First-principles data

Crystal  System  Method  Remark  Drude effective mass in the c direction of the dopant-free host with the same number of electrons in rigid bands [m0]  Optical mass tensor component normal to c for undoped host bands rigidly filled to the same electron density [m0]
heavily Se-doped InN (P6₃mc) at a doping level of 8.9×10²⁰ cm⁻³ (2.78% of N replaced)  periodic array of neutral dopants, at the undoped r2SCAN lattice, no spin-orbit coupling  r²SCAN  the same calculation in HSE06 missed its lab check  0.402  0.440